[rev-vdW-DF2] atom of oxygen bound to the Si-terminated (112) face of tetragonal WSi2 already covered with 14.5 extra silicon atoms per square nanometer, simulation cell of 1.24 nm² in the surface plane (remark: the surface itself rearranges; the layer rearranges into a lower form than its reference; an adsorbed state may be short-lived; the search may have missed a lower arrangement of the layer): minimum bond length from adsorbed-species oxygen to surface silicon = 1.68 Å